Q: What does rev-vdW-DF2 give for As2Se3 (arsenic triselenide) (P-3m1, no. 164) (under biaxial strain of +1.6% in the (0001) plane)?
A: The strain energy per atom is 4.269 meV atom⁻¹ and the mean in-plane normal stress in the tension-positive convention is 1.730 GPa.

Q: What does PET-MAD-S 1.6 (machine-learned potential) give for beta-gallium oxide (C2/m, no. 12) (uniaxial strain ε = -2.4% along [100])?
A: The strain energy per atom is 3.275 meV atom⁻¹ and the uniaxial stress (+ tensile, − compressive) is -4.078 GPa.

Q: What does HISS+SOC give for Hg3SeTe2 (I-4m2, no. 119) (uniaxial ε_[100] = -2.25%, ε⊥ = 0)?
A: The strain energy per atom is 4.247 meV atom⁻¹ and the uniaxial stress (+ tensile, − compressive) is -1.863 GPa.

Q: What does LDA give for ZnCdTe2 (Pmm2, no. 25) (under biaxial strain of +2% in the (001) plane)?
A: The strain energy per atom is 3.964 meV atom⁻¹ and the mean in-plane normal stress in the tension-positive convention is 1.045 GPa.